{"formula": "cubic C3 Sc4", "sg": "Pm-3m", "xc": "r²SCAN+rVV10", "remark": "the magnetic order is undecided", "net magnetization [Bohr magnetons per atom]": 0.09}
{"formula": "tetragonal Ga1 Ge2 Lu1", "sg": "P4/mmm", "xc": "DFT (r2SCAN)", "net magnetization [Bohr magnetons per atom]": 0.00}